formula	symmetry	system	theory	remark	lattice thermal conductivity along the b axis at room temperature from the Boltzmann transport equation with a machine-learning potential [W/(m K)]	lattice thermal conductivity along [001] at room temperature obtained by solving the BTE with MLIP force constants [W/(m K)]
CuGeAsTe	Pca21	temperature: 300	Boltzmann equation in PET-MAD, on a structure that the potential relaxed and DFT didn't	without scattering by electrons	5.86	6.88